{"compound": "interstitial H near the interface of amorphous Al2O3 on β-Ga2O3(-201)", "system": "5.3 Å from interface 1 in a-Al2O3, bonded to 1 O for q = +1 and to 2 Al for q = -1", "method": "DFT-HSE06", "remark": "one site in one model; shallow levels aren't counted", "stable charge across the gap of β-Ga2O3 [e]": 1}